Simulation summary

Task: estimate the DFT-HSE06 result for a Si vacancy near the interface of SiO2 on the polar faces of 4H-SiC (model 3) (0.6 Å into the 4H-SiC from interface 1, the Si face, (0001), of 4H-SiC against SiO2, at a site bonded to 3 C + 1 O) (remark: one site in one model; includes a wider rearrangement of the stack; this method missed its lab check).
Answer: -2/-3 CTL referenced to the 4H-SiC VBM 2.97 eV, -2/-3 charge-transition level with respect to the 4H-SiC CBM, positive below it 0.16 eV, E$_t$ − E$_v$ (-2/-3), a-SiO$_2$ 5.49 eV and E$_C$ − E$_t$ (-2/-3, a-SiO$_2$) 1.98 eV